Calculated properties

BaPt5Sn3 in Cmcm | r2SCAN | real part of the dielectric function at 633 nm -2.7 | dielectric loss factor ε″ at 633 nm wavelength 17
monoclinic AuSb<sub>2</sub>As in Cm | r2SCAN | real part of the dielectric function at 633 nm -14 | dielectric loss factor ε″ at 633 nm wavelength 32
Ca4RhPd3 in P4/mmm | r2SCAN | real part of the dielectric function at 633 nm -11 | dielectric loss factor ε″ at 633 nm wavelength 8.9
rhombohedral Cs<sub>4</sub>AgSb<sub>2</sub>Cl<sub>12</sub> in R-3m | r2SCAN+rVV10 | real part of the dielectric function at 633 nm 2.9 | dielectric loss factor ε″ at 633 nm wavelength 0.09
cubic La<sub>3</sub>CBi in Pm-3m | r2SCAN+rVV10 | real part of the dielectric function at 633 nm 2.2 | dielectric loss factor ε″ at 633 nm wavelength 6.1
Ni6GaGe in Fm-3m | r2SCAN | real part of the dielectric function at 633 nm -13 | dielectric loss factor ε″ at 633 nm wavelength 28
orthorhombic Sc<sub>2</sub>ReB<sub>6</sub> in Pbam | r2SCAN | real part of the dielectric function at 633 nm 7.7 | dielectric loss factor ε″ at 633 nm wavelength 18
Hf2ZrInB in P4/mmm | r2SCAN | real part of the dielectric function at 633 nm 16 | dielectric loss factor ε″ at 633 nm wavelength 18